Computed values

Calculations on PdBe2S3 [P-4m2, tetragonal] with HSE06 yield a mean atomic volume of 15.8 A^3/atom.